{"compound": "B2 ZnMn", "space_group": "Pm-3m, No. 221", "system": "double counting: following, bands: r2scan, kelvin: 600", "method": "r²SCAN+DMFT at 600 K, paramagnetic, with an assumed rate for phonons", "DMFT resistivity in the paramagnetic state at 600 K [uOhm cm]": 236, "S(600 K) from paramagnetic DMFT [uV/K]": 9}
{"compound": "RhFe4Ge", "space_group": "P4/mmm, No. 123", "system": "j: 1.1, double counting: fixed, bands: r2scan, kelvin: 600", "method": "r²SCAN+DMFT at 600 K with J = 1.1 eV and a fixed double counting, paramagnetic, with an assumed rate for phonons", "DMFT resistivity in the paramagnetic state at 600 K [uOhm cm]": 141, "S(600 K) from paramagnetic DMFT [uV/K]": 6}
{"compound": "L12 Ni3Fe", "space_group": "Pm-3m, No. 221", "system": "j: 0.3, double counting: fixed, bands: r2scan, kelvin: 600", "method": "r²SCAN+DMFT at 600 K with J = 0.3 eV and a fixed double counting, paramagnetic, with an assumed rate for phonons", "remark": "with mostly assumed scattering", "DMFT resistivity in the paramagnetic state at 600 K [uOhm cm]": 29}
{"compound": "Co7Ni6", "space_group": "R-3m", "system": "j: 0.2, double counting: fixed, bands: r2scan, kelvin: 600", "method": "r²SCAN+DMFT at 600 K with J = 0.2 eV and a fixed double counting, paramagnetic, with an assumed rate for phonons", "DMFT resistivity in the paramagnetic state at 600 K [uOhm cm]": 45}
{"compound": "V3Sr4O10", "space_group": "I4/mmm, No. 139", "system": "u: 5.8, double counting: fixed, bands: r2scan, kelvin: 600", "method": "r²SCAN+DMFT at 600 K with U = 5.8 eV and a fixed double counting, paramagnetic, with an assumed rate for phonons", "remark": "with mostly assumed scattering", "DMFT resistivity in the paramagnetic state at 600 K [uOhm cm]": 125}
{"compound": "GaCrCo2", "space_group": "Fm-3m, No. 225", "system": "j: 0.88, double counting: fixed, bands: r2scan, kelvin: 600", "method": "r²SCAN+DMFT at 600 K with J = 0.88 eV and a fixed double counting, paramagnetic, with an assumed rate for phonons", "DMFT resistivity in the paramagnetic state at 600 K [uOhm cm]": 176, "S(600 K) from paramagnetic DMFT [uV/K]": -19}
{"compound": "Pd5Fe4", "space_group": "I4/mmm, No. 139", "system": "double counting: fixed, bands: pbesol, kelvin: 600", "method": "PBEsol+DMFT at 600 K with a fixed double counting, paramagnetic, with an assumed rate for phonons", "DMFT resistivity in the paramagnetic state at 600 K [uOhm cm]": 103, "S(600 K) from paramagnetic DMFT [uV/K]": -6}
{"compound": "Co12Lu2P7", "space_group": "P-6, No. 174", "system": "double counting: fixed, bands: pbesol, kelvin: 600", "method": "PBEsol+DMFT at 600 K with a fixed double counting, paramagnetic, with an assumed rate for phonons", "DMFT resistivity in the paramagnetic state at 600 K [uOhm cm]": 207, "S(600 K) from paramagnetic DMFT [uV/K]": -24.6}
{"compound": "Mn3Ti2Ge", "space_group": "P6_3/mmc, No. 194", "system": "j: 1.25, double counting: fixed, bands: r2scan, kelvin: 600", "method": "r²SCAN+DMFT at 600 K with J = 1.25 eV and a fixed double counting, paramagnetic, with an assumed rate for phonons", "DMFT resistivity in the paramagnetic state at 600 K [uOhm cm]": 173, "S(600 K) from paramagnetic DMFT [uV/K]": 2}
{"compound": "Mn3FeSi4", "space_group": "R3", "method": "r²SCAN+DMFT at 600 K with a fixed double counting, paramagnetic, with an assumed rate for phonons", "DMFT resistivity in the paramagnetic state at 600 K [uOhm cm]": 186}
{"compound": "MnPtZn2", "space_group": "Pmmn", "method": "r²SCAN+DMFT at 600 K with a fixed double counting, paramagnetic, with an assumed rate for phonons", "DMFT resistivity in the paramagnetic state at 600 K [uOhm cm]": 154, "S(600 K) from paramagnetic DMFT [uV/K]": 13}
{"compound": "Hf2Mn3Ge", "space_group": "P63/mmc", "system": "j: 1.05, double counting: fixed, bands: r2scan, kelvin: 600", "method": "r²SCAN+DMFT at 600 K with J = 1.05 eV and a fixed double counting, paramagnetic, with an assumed rate for phonons", "DMFT resistivity in the paramagnetic state at 600 K [uOhm cm]": 180, "S(600 K) from paramagnetic DMFT [uV/K]": 1}